DFT results

Task: estimate the ωB97X-D3(BJ) result for gaseous Mg(EtCp)(NH2)⁻ (doublet, anion of: amido(ethylcyclopentadienyl)magnesium) (remark: the ion is at best metastable).
Answer: Hirshfeld charge on Mg 0.06 e, Hirshfeld partial charge on the C5H4Et ligand -0.61 e, Hirshfeld charge on the NH2 ligand -0.45 e, Hirshfeld spin on Mg 0.75, Hirshfeld ligand spin population, C5H4Et 0.17 and Hirshfeld spin on NH2 0.08